* KPb2Br5 (space group I4/mcm): r2SCAN+rVV10 isochoric specific heat at 298 K 0.230 J/(g K)
* post-aragonite barium carbonate: r2SCAN isochoric specific heat at 298 K 0.417 J/(g K)
* ordered Hg0.25Cd0.75Te (space group P-43m): r2SCAN+rVV10 isochoric specific heat at 298 K 0.186 J/(g K)
* CuScS2 (space group Pnma): r2SCAN isochoric specific heat at 298 K 0.526 J/(g K)
* α-zirconium oxide phosphate (space group C2/m): r2SCAN isochoric specific heat at 298 K 0.550 J/(g K)
* K2MnTe2 (space group Ibam): r2SCAN+rVV10 isochoric specific heat at 298 K 0.313 J/(g K)
* ScTaSi2O8 (space group I-4m2): r2SCAN isochoric specific heat at 298 K 0.478 J/(g K)
* GaGeAsS (space group P3m1): r2SCAN+rVV10 isochoric specific heat at 298 K 0.366 J/(g K)
* antifluorite potassium oxide: r2SCAN isochoric specific heat at 298 K 0.747 J/(g K)
* aphthitalite (K1.5Na0.5SO4): r2SCAN isochoric specific heat at 298 K 0.753 J/(g K)
* Na4Ga3Ge3O12(BH4) sodalite: r2SCAN isochoric specific heat at 298 K 0.635 J/(g K)
* M-type GdTaO4 (space group C2/c): r2SCAN isochoric specific heat at 298 K 0.285 J/(g K)